Simulation summary

- tin dibromide(10-11) surface (P63/m, #176), 8.1 Å film: r2SCAN+SOC (remark: doubtful: it includes the strain energy of another functional's geometry) γ_surf 0.09 J/m²
- ordered PbZr0.5Ti0.5O3 (Pmm2, #25), F substitutional on O (F_O) (next to 2 Ti), 16.7% F: PBEsol net μ_spin per cell 0.937 Bohr magnetons, maximum site-projected spin moment 0.757 Bohr magnetons
- Ta5RhPt4(101) surface (P4/mmm, #123), 8.3 Å film: HSE06 E_vac − E_F 4.51 eV
- Sc3InAl2N6 (Cm, #8), neutral In-on-Al antisite defect (In_Al) (5-fold site), 36-atom cell, from the pure elements: PET-OMat-S (machine-learned potential) defect formation enthalpy ΔH_f 3.01 eV
- MgScZrIr (F-43m, #216): SevenNet-l3i5+D3(BJ) (machine-learned potential) longitudinal sound speed in the polycrystalline material 4.186 km s⁻¹, transverse elastic wave velocity in the polycrystal 1.472 km s⁻¹, Debye temperature derived from elastic moduli 189.0 K
- TiVC2 (P63/mmc), (11-20) surface, 7.4 Å film: r2SCAN net magnetization 0.16 μ_B/atom
- antifluorite disodium selenide, neutral missing Na atom (V_Na), 24-atom cell: r2SCAN average displacement of first-nearest-neighbor atoms away from the defect site 0.085 Å, largest displacement of a host atom 0.109 Å
- CoPt3 (Pm-3m), Mg substituting for Pt, 1 in 24: PBEsol (remark: doubtful) net μ_spin per cell 21 Bohr magnetons
- Nb2CrFe3 (R-3m, #166), neutral missing Cr atom (V_Cr), 24-atom cell, from the pure elements: PET-OMat-S (machine-learned potential) defect formation enthalpy ΔH_f 1.74 eV
- Sr3Cu2Ga7 (C2/m), Zn substituting for Cu, 1 in 6: r2SCAN a-axis length 9.841 Å, unit-cell edge length b 5.680 Å, cell parameter along the c axis 9.280 Å, ⟨d⟩ from the doped site to its 6 NNs 2.638 Å, volumetric strain based on volume per atom 0.574 %
- Ag3PSe4 (Pmn21, #31), Au substitutional on Ag (Au_Ag) (site 2 of 2), 1 in 12: r2SCAN computed largest energy gap near the Fermi level 0.966 eV, computed energy of the lowest unoccupied state relative to the highest occupied state 0.966 eV
- Co4Ni4Cu5Ru (Pm): PBEsol ρ 9.611 g cm⁻³, mean nearest-neighbour distance 2.440 Å, a-axis length 4.343 Å, unit-cell edge length b 2.471 Å, cell parameter along the c axis 14.38 Å, lattice angle β of the conventional cell 95.47 degrees